DFT results

| formula | functional | remark | thermodynamic threshold (T = 0 K) [eV] |
|---|---|---|---|
| RhOCl⁺ + Cl + 2e⁻ channel in electron ionization of gaseous RhOCl2 | B2GP-PLYP-D3(BJ)//ωB97X-D3(BJ) | not checked against measurements; a ground state's spin is unsure; spin-contaminated | 13.18 |